Computed values

Task: estimate the LDA result for the (001) surface of YAsTe (Pnma) (8.0 Å film).
Answer: work function 5.04 eV

Task: estimate the SevenNet-l3i5 (machine-learned potential) result for the (100) surface of barium zinc oxysulfide (Pca2_1) (15.6 Å film).
Answer: surface energy 0.31 J/m2

Task: estimate the r2SCAN result for the (10-10) surface of BaPd2Ga (P63/mmc) (7.6 Å film).
Answer: mean distance to the nearest neighbour 2.695 Å, distance between the film's outermost nuclei 6.224 Å and shortest distance between two atoms 2.538 Å

Task: estimate the MACE-MPA-0 (machine-learned potential) result for the neutral V_Ti defect in TiCo (Pnma) (32-atom cell, Co-rich).
Answer: formation energy 2.33 eV

Q: What does r2SCAN+D3(BJ) give for the (11-20) surface of ZnGaAsS (R3m) (17.6 Å film)?
A: The electron affinity is 3.59 eV.

Task: estimate the rVV10 result for the (11-20) surface of In3AlP4 (R-3m) (9.5 Å film).
Answer: work function 4.97 eV

Q: What does r2SCAN give for Y5Ag (P4/mmm)?
A: The density of states within about 0.4 eV of the Fermi level is 1.445 states/eV per atom.

Q: What does rMS-RPBEl give for the (110) surface of In2PSb (I-42d) (6.6 Å film)?
A: The ionization potential is 4.78 eV.